{"compound": "amorphous phase of In-Ga-Zn-O with 2:1:3 cation stoichiometry", "system": "Zn atom (neighbours O at 1.89, 1.96 and 1.97 Å; H at 1.74 Å; nearest metal Zn at 2.96 Å; 1.74 Å from the defect) at an O vacancy holding one H (charge +1; as H on metal; the missing O was bonded to 2 In and 2 Zn; nearest metals In at 1.9 Å, Zn at 1.9 Å, In at 2.4 Å, Zn at 2.4 Å and Zn at 3.7 Å)", "method": "DFT (r2SCAN)", "remark": "such values missed their lab check; a learned potential made the glass", "electric quadrupole interaction constant C_Q(⁶⁷Zn) [MHz]": 24.6, "electric-field-gradient (EFG) asymmetry η": 0.72}
{"compound": "amorphous phase of In-Ga-Zn-O with 2:2:1 cation stoichiometry", "system": "Zn atom (bonded to 5 O; 2.79 Å from the defect) at interstitial H (charge +1; as a hydroxyl; nearest metals Zn at 2.4 Å, In at 2.6 Å, In at 2.7 Å, Zn at 2.8 Å and Ga at 2.9 Å)", "method": "DFT (r2SCAN)", "remark": "such values missed their lab check; a learned potential made the glass", "electric quadrupole interaction constant C_Q(⁶⁷Zn) [MHz]": -13.9, "electric-field-gradient (EFG) asymmetry η": 0.79}
{"compound": "amorphous phase of In-Ga-Zn-O with 1:1:2 cation stoichiometry", "system": "Zn atom (bonded to 4 O; 2.30 Å from the defect) at interstitial H (charge +1; as a hydroxyl; nearest metals Zn at 2.3 Å, Zn at 2.5 Å, Ga at 2.5 Å, In at 2.9 Å and Ga at 3.0 Å)", "method": "LAK on r2SCAN geometries", "remark": "such values missed their lab check; a learned potential made the glass; the sign means little, as η is near 1", "electric quadrupole interaction constant C_Q(⁶⁷Zn) [MHz]": 12.7}
{"compound": "amorphous In-Zn-O with In:Zn = 1:3", "system": "Zn atom (bonded to 4 O; 3.06 Å from the defect) at an O vacancy (charge +2; the missing O was bonded to 1 In and 3 Zn; nearest metals In at 2.1 Å, Zn at 2.3 Å, Zn at 2.7 Å, Zn at 3.1 Å and Zn at 3.2 Å)", "method": "LAK on r2SCAN geometries", "remark": "such values missed their lab check; a learned potential made the glass", "electric quadrupole interaction constant C_Q(⁶⁷Zn) [MHz]": 16.0}
{"compound": "amorphous phase of In-Ga-Zn-O with 1:3:2 cation stoichiometry", "system": "Zn atom (bonded to 4 O at 1.92 to 2.11 Å), defect-free, quenched sample 2", "method": "HSE06 on r2SCAN geometries", "remark": "such values missed their lab check; a learned potential made the glass", "electric quadrupole interaction constant C_Q(⁶⁷Zn) [MHz]": 28.2}
{"compound": "amorphous In-Ga-Zn oxide (In:Ga:Zn = 1:1:4)", "system": "Zn atom (bonded to 4 O; 3.65 Å from the defect) at interstitial H (charge -1; as H on metal; nearest metals Zn at 1.7 Å, Zn at 1.7 Å, In at 2.8 Å, Ga at 3.0 Å and Zn at 3.4 Å)", "method": "LAK on r2SCAN geometries", "remark": "such values missed their lab check; a learned potential made the glass; usually not the lowest form at this charge; the sign means little, as η is near 1", "electric quadrupole interaction constant C_Q(⁶⁷Zn) [MHz]": -16.1}
{"compound": "amorphous Ga-Zn-O with Ga:Zn = 1:2", "system": "Zn atom (bonded to 4 O at 1.93 to 2.01 Å), defect-free, quenched sample 2", "method": "LAK on r2SCAN geometries", "remark": "such values missed their lab check; a learned potential made the glass", "electric quadrupole interaction constant C_Q(⁶⁷Zn) [MHz]": 26.9}
{"compound": "amorphous InGaZnO4 of low density (5.53 g/cm³)", "system": "Zn atom (bonded to 5 O; 3.59 Å from the defect) at interstitial H (charge -1; as a hydroxyl; nearest metals In at 2.5 Å, Ga at 2.5 Å, Ga at 2.6 Å, Zn at 2.6 Å and In at 3.1 Å)", "method": "DFT (r2SCAN)", "remark": "such values missed their lab check; a learned potential made the glass; metals trap two of the electrons, and in HSE06 such forms are almost never as stable as charge +1; includes a lasting rearrangement of the glass", "electric quadrupole interaction constant C_Q(⁶⁷Zn) [MHz]": -23.9, "electric-field-gradient (EFG) asymmetry η": 0.60}